Simulation summary

Hf2O8Sr2Zr in No. 12 by r²SCAN => mean distance from the Sr site to its 6 nearest neighbours 2.540 Å
Bi2O7Sr2 in No. 12 by r²SCAN => mean distance from the Sr site to its 6 nearest neighbours 2.504 Å